Simulation summary

Mn-Co-Al compound Mn2CoAl (space group F-43m), Pd substituting for Co, site fraction 1/8 by r²SCAN (remark: doubtful: the run may have ended in a false, metastable or unconverged electronic or spin state) -> total spin moment ms of the cell 65 Bohr magnetons, maximum local spin moment 3.749 Bohr magnetons
Ba-Pt-In compound BaPt2In (space group P63/mmc) by GGA-PBEsol -> calculated Eg 0.00 eV
silicon carbide (SiC) (space group Cm), P substituting for Si (site 7 of 7), P doping level: 7.14% by GGA-PBEsol -> DOS near EF (about ±0.4 eV) 0.114 states/eV per atom
LiCdPSe4 (space group I-4), (100) surface, 6.2 Å film by DFT-LDA (remark: doubtful: it includes the strain energy of another functional's geometry) -> surface energy σ 0.31 J/m^2